Computed values

Q: What does PBE0-D3(BJ)//ωB97X-D3(BJ) give for the gas-phase dissociation SH(OEt) → SH + OEt (remark: not checked against measurements; a structure keeps a stray imaginary mode)?
A: The bond dissociation energy at 0 K is 2.39 eV.

Task: estimate the ωB97M-V//ωB97X-D3(BJ) result for the gas-phase dissociation TiCp(NH2)⁻ → TiCp + NH2⁻ (remark: not checked against measurements; a ground state's spin is unsure; spin-contaminated; more diffuse functions might bind the anion more; the ion is at best metastable).
Answer: energy of dissociation at 0 K 3.60 eV

Task: estimate the rev-vdW-DF2 result for CH<sub>3</sub>O adsorbed on IrSi(011) with Si termination (axes b < a < c) (slab area 1.57 × 10⁻¹⁴ cm² per cell) (remark: the surface itself rearranges).
Answer: WF at 10.2 per nm² 3.16 eV and Bader net charge per adsorbed species (mean) at 10.2/nm² -0.77 e

Q: What does r2SCAN + SOC give for MnP-type rhodium silicide (remark: not checked against measurements)?
A: The (ħω_p,a)² is 1.46 eV², the squared Drude plasma frequency (ħω_p)² along b is 11.9 eV² and the cc component of the squared intraband plasma frequency, (ħω_p,cc)² is 5.33 eV².

Task: estimate the transition-state theory on r2SCAN+rVV10 result for Mo(CO)6 adsorbed on a full inhibitor layer of trichloro(propyl)silane (bound by Si(nPr)Cl3 → SiC3H7* + 3 Cl*; 1.3 per nm²) on bare W(110) (1.48 nm² cell) (remark: not checked against measurements; the adsorbed molecule has taken so much charge that it has all but reacted; the inhibitors move aside, over an unknown barrier; with estimated vibrations).
Answer: E<sub>a</sub>(molecular desorption, 250 °C) in the Arrhenius rate law 3.54 eV, log10 A (s⁻¹), molecular desorption, 250 °C 19.5, 150 °C rate constant for desorption as the intact molecule, as log10(k/s⁻¹) -22.6, 250 °C rate constant for desorption as the intact molecule, as log10(k/s⁻¹) -14.6 and 350 °C rate constant for desorption as the intact molecule, as log10(k/s⁻¹) -9.1

Q: What does ωB97M-V//ωB97X-D3(BJ) give for gaseous NbCl5(AsH3) (name: (arsine)pentachloroniobium) (remark: not checked against measurements; DFT may falsely share the charge between the ion's pieces)?
A: The adiabatic ionisation energy (cation relaxes to weakly associated fragments) is 9.17 eV.

Task: estimate the HSE06-D3(BJ)//r2SCAN+rVV10 with a CCSD(T) cluster correction result for the etch step (*Si)(*SiH)SiF2 + HCl(g) → (*SiH)SiClF2 + *SiH (HCl breaking the Si-Si back bond; once the site has reacted with 1 HF) on Si(110) with a single hydrogen atom chemisorbed on each first-layer silicon atom (simulation box with 1.25 nm² in-plane area) (remark: not checked against measurements).
Answer: E<sub>ads</sub> of the reactant (negative if bound) -0.21 eV and relative energy of the product (separated reactants = 0) -1.52 eV

Task: estimate the r2SCAN-D4/SMD//B3LYP-D4 result for H<sub>3</sub>PO<sub>4</sub>-mediated aqueous Si–O bond hydrolysis in the SiF<sub>3</sub>-OSi(NH<sub>2</sub>)<sub>3</sub> cluster model of SiO_xN_y (plus 3 explicit H2O, etchant conc. 1 M, proceeding associatively) (remark: this method missed its lab check; in ωB97M-V/SMD it lies below a neighboring minimum, so is no barrier from that side).
Answer: ΔG(TS3, H transfer) vs. separated reactants at 25 °C -39.7 kJ mol⁻¹ and Gibbs free energy of the fourth transition state (H transfer) relative to the separated reactants at 25 °C -15.6 kJ mol⁻¹

Q: What does r²SCAN give for a near-interface O vacancy in SiO<sub>2</sub>/4H-SiC(11-20) (4.4 Å into the amorphous SiO2 from interface 1, at a site bonded to 2 Si, Fermi level at the VBM of 4H-SiC, against O2 molecules) (remark: one site in one model; not checked against measurements)?
A: The E^f (q = 0) is 4.80 eV.

Task: estimate the r2SCAN+rVV10//rev-vdW-DF2 result for MoOCl<sub>4</sub>(a) + Si(CH<sub>3</sub>)<sub>3</sub>(a) → MoOCl<sub>3</sub>(a) + SiCl(CH<sub>3</sub>)<sub>3</sub>(a) on a Mo(110) surface (remark: this method puts whole depositions too far uphill).
Answer: surface reaction energy ΔE, each adsorbate in its own cell 0.70 eV

Q: What does LDA on r2SCAN+rVV10 geometries give for a Pca2_1 HfO<sub>2</sub> (011) slab in vacuum (5 cation layers) (polar axis [001], no adsorbates) (remark: not checked against measurements; includes the effect of the field from its faces' net charge)?
A: The surface excess energy per unit area relative to the parent crystal, averaged over both sides is 1.996 J/m2 and the ΔE<sub>tot</sub> w.r.t. the bulk P21/c phase is 974.0 meV per cation.

Q: What does PBE0-D3(BJ) give for the gas-phase reaction Zr(tBu)Cl3 → ZrHCl3 + Me2C=CH2 (remark: not checked against measurements; the saddle lies below the separated products)?
A: The ΔH^‡(298 K), single step is 119.6 kJ mol⁻¹ and the one-step entropy change on activation at 298 K and 1 bar is -6 J/(mol K).

Q: What does r2SCAN on HSE06 geometries give for the C<sub>N</sub>–Ge<sub>Si</sub> center in beta-silicon nitride [P6<sub>3</sub>/m, no. 176] (charge 0, spin 1/2, on the N site with 3 Si at a mean 1.73 Å, about Cs symmetry, nucleus: N with 3 Si at 1.73 Å, 2.88 Å from the atom with the most spin, mean of 2 alike)?
A: The ¹⁴N nuclear quadrupole coupling constant is -2.20 MHz and the Voronoi spin population of the atom is 0.013 electrons.

Task: estimate the LAK on r2SCAN geometries result for an O atom (neighbours Ga at 1.98 Å (which has 4 O), In at 2.10 Å (5 O), Zn at 2.14 Å (4 O), In at 2.18 Å (5 O); 2.45 Å from the defect) at interstitial H (charge -1; as H on metal; nearest metals Zn at 1.7 Å, Ga at 1.8 Å, Zn at 2.7 Å, Ga at 2.9 Å and Zn at 3.0 Å) in amorphous InGaZnO4 (remark: such values missed their lab check; a learned potential made the glass; usually not the lowest form at this charge).
Answer: C_Q(¹⁷O) 2.91 MHz and η<sub>Q</sub> 0.34

Task: estimate the r2SCAN+rVV10 result for the tetragonal P42/nmc phase of Hf<sub>0.5</sub>Zr<sub>0.5</sub>O<sub>2</sub> with La (3.12% of cation sites) and Y (3.12% of cation sites), charge-balanced by vacancies on 1.56% of the O sublattice (zero pressure, one Hf<sub>15</sub>Zr<sub>15</sub>LaYO<sub>63</sub> SQS) (remark: not checked against measurements; the tetragonal cell is distorted, and is tetragonal only on average; the cell is held, and may deform if free).
Answer: average ion-clamped dielectric constant ε<sub>∞</sub> 4.86

Task: estimate the scalar-relativistic MP2 result for the H–K pair (neutral atoms, isolated) (vs. E<sub>cm</sub>, classical scattering on the repulsive part of V(r), lowest state found) (remark: not checked against measurements).
Answer: momentum-transfer cross section at 100 eV 0.838 Å²

Q: What does optB88-vdW//rev-vdW-DF2 give for the reaction SiH3Cl* → SiH3* + Cl* on Ni-terminated δ-Ni2Si(100) (axes b < a < c) (remark: the same calculation in rev-vdW-DF2 missed its lab check; the barrier may be too low, as DFT didn't follow the whole path; it probably has a faster way to split)?
A: The reaction barrier measured from the adsorbed reactant is 0.64 eV and the saddle-point energy with respect to the gaseous reactant is -1.06 eV.

Q: What does detailed balance with unit sticking on optB88-vdW//rev-vdW-DF2 give for Al(C<sub>2</sub>H<sub>5</sub>)<sub>2</sub>F adsorbed on NiAl(110) exposing both Al and Ni atoms (remark: the same calculation in rev-vdW-DF2 missed its lab check on binding energies)?
A: The desorption rate constant at 200 °C, log10(k/s⁻¹) is 1.7, the desorption rate constant at 300 °C, log10(k/s⁻¹) is 4.5 and the desorption rate constant at 400 °C, log10(k/s⁻¹) is 6.5.

Q: What does HSE06 on r2SCAN geometries give for an O atom (bonded to 2 In and 2 Zn; 3.59 Å from the defect) at an O vacancy holding two H (charge 0; as two H on metals; the missing O was bonded to 2 In, 1 Ga and 1 Zn; nearest metals Zn at 1.9 Å, In at 2.2 Å, Ga at 2.3 Å, In at 2.6 Å and Zn at 3.1 Å) in non-crystalline In–Ga–Zn oxide with [In]:[Ga]:[Zn] = 2:1:2 (remark: such values missed their lab check; a learned potential made the glass; includes a lasting rearrangement of the glass)?
A: The C_Q(¹⁷O) is 2.07 MHz.

Q: What does r2SCAN+rVV10 give for a free-standing (110)-cut slab of CaF₂-type CeO<sub>2</sub> (Fm-3m) containing 8 cation planes (unpassivated) (remark: not checked against measurements)?
A: The bond length averaged over cation layer 1 as counted from each of the two surfaces is 2.274 Å, the bond length averaged over cation layer 2 as counted from each of the two surfaces is 2.351 Å, the bond length averaged over cation layer 3 as counted from each of the two surfaces is 2.348 Å and the bond length averaged over cation layer 4 as counted from each of the two surfaces is 2.350 Å.

Task: estimate the r2SCAN+rVV10 result for a shorted capacitor of tetragonal (P4mm) PbZr0.5Ti0.5O3 (001) between O-ended RuO2(101) electrodes (11 cation planes thick, ending in PbO, ordered alloy, rutile RuO2 strained to fit the film, single domain, at the interface that the polarization points away from) (remark: not checked against measurements; the electrode is strained by up to 5.5%; an interface reacted; the film reconstructed here).
Answer: surface density of contacts between the film's Pb and the electrode's Ru 11.5 per nm², min. contact length (film Pb to electrode Ru) 2.91 Å and average Pb–Ru contact length (Pb in the film, Ru in the electrode) 3.27 Å

Task: estimate the r2SCAN+rVV10 result for the etch step (*O)2Si(CH3)2 + HCl(g) → (*O)SiCl(CH3)2 + *OH (HCl breaking the Si-O back bond) on amorphous SiO<sub>2</sub> with a surface Si-CH<sub>3</sub> density of 4.1 nm⁻² (fourfold-coordinated Si, initially 1.64/1.65 Å from its O neighbors and 1.84/1.85 Å from its C neighbors, 1.65 Å bond dissociates, 1.45 nm² simulation cell) (remark: may include the release of crowding strain; one patch of a glass that a learned potential made; one site of one small amorphous model; charges from the smooth valence density).
Answer: total Bader charge of the gas-derived atoms in the adsorbed product state -0.09 e

Task: estimate the optB88-vdW//rev-vdW-DF2 result for Ti(C<sub>6</sub>H<sub>6</sub>)<sub>2</sub>/C54-TiSi<sub>2</sub>(111) (Si-terminated) (remark: the same calculation in rev-vdW-DF2 missed its lab check).
Answer: adsorption energy, with more negative values meaning stronger binding -1.16 eV and formation energy, ΔE<sub>form</sub>, using solid Ti, CH<sub>4</sub> gas and H<sub>2</sub> gas as references 11.35 eV

Q: What does HSE06 on r2SCAN geometries give for 3C-SiC:In (F-43m, [In] = 3.0×10²¹ cm⁻³, 6.25% of Si sites) (periodic charge-neutral doping, pristine r2SCAN lattice constants, SOC not included) (remark: not checked against measurements)?
A: The calculated bandgap of the undoped material is 2.223 eV.

Q: What does rev-vdW-DF2 give for the band of the antisymmetric Si-C stretch of CH3 bonded to Ru and Si (one mode per cell) at the reacting site before the step Cl* + SiMe3* → SiMe3Cl (earlier: SiMe3Cl dissociates at its bond to Cl) on bare ruthenium (0001) substrate (computational cell 1.0 nm² in area)?
A: The mean bond distance of the stretching bonds is 1.931 Å.

Q: What does PBE0-D3(BJ)//ωB97X-D3(BJ) give for the gas-phase dissociative ionization e⁻ + AlMe2(SiMe3) → AlMe(SiMe3)⁺ + CH3 + 2 e⁻ (remark: not checked against measurements)?
A: The thermochemical reaction threshold ΔE(0 K) is 8.97 eV.

Q: What does ωB97X-D3(BJ) give for gaseous GeMe2Cl2⁻ (doublet, anion of: dichlorodimethylgermane)?
A: The zero-point energy E<sub>ZP</sub> is 2.033 eV.

Q: What does HSEsol give for the Al<sub>Sn</sub>–F<sub>O</sub> center in rutile stannic oxide (most favourable atomic arrangement for each defect charge) (remark: the supercell may bias an open shell's anisotropy; not checked against measurements)?
A: The slope of defect formation energy vs. (001) biaxial tensile strain, charge state +1, Fermi level at VBM is 79 meV/% and the first derivative of the defect formation energy with respect to tensile strain, [100] uniaxial stress, q = +1, Fermi level pinned at the top of the valence band is 16 meV/%.

Task: estimate the HSE06 ΔSCF on r2SCAN+rVV10 geometries result for a C atom (in C6H6N; bonded to H and 2 C; one of 5 alike) of the adsorbed product of the step OH* + aniline → NHPh* + H2O on hydroxylated anatase TiO<sub>2</sub> (001) facet with 4.7 singly coordinated OH groups per nm² (surface coverage 0.78 nm⁻²) (remark: not checked against measurements; the real surface's full reconstruction is left out; the product may have lower forms).
Answer: core-level C 1s binding-energy shift (relative to C bonded to H and 2 C in gaseous aniline, 1.39 and 1.40 Å from its heavy neighbours) -0.60 eV

Task: estimate the RPBE result for one Cu adatom on Cu(100) with substitutional Au at x = 0.25 in the first atomic layer (remark: not checked against measurements; the added element's arrangement is assumed).
Answer: adatom migration barrier for hopping in the most favourable direction 0.522 eV and adatom–substrate atom exchange barrier 0.564 eV

Q: What does r2SCAN-D4//ωB97X-D3(BJ) give for the gas-phase dissociative ionization e⁻ + GeCl(OEt) → GeCl + OEt⁺ (rearranged) + 2 e⁻ (remark: not checked against measurements)?
A: The thermochemical reaction threshold ΔE(0 K) is 10.19 eV.

Task: estimate the transition-state theory on PBEsol result for an isolated Ir adatom at an Mn-alloyed A-type step edge on Ir(111) (Mn in alternate edge sites) (remark: the same calculation in r2SCAN+rVV10 missed its lab check on barriers; the adatom is metastable, as it's lower once it enters or rearranges the surface; the added element's arrangement is assumed; the prefactor is assumed, and may be tenfold off).
Answer: Γ<sub>ex</sub> per path for step descent at 25 °C 6.4e+10 s⁻¹ and Γ<sub>ex</sub> per path for step descent at 100 °C 1.4e+11 s⁻¹